First-principles data

| compound | space group | case | method | result |
|---|---|---|---|---|
| monoclinic hafnium oxide(001) surface | - | 10.3 Å thin film | r²SCAN+rVV10 | ionisation energy 7.44 eV |
| hexagonal TiCrP | P-62m | - | DFT (r2SCAN) | density of states within about 0.4 eV of the Fermi energy 0.597 states/eV per atom |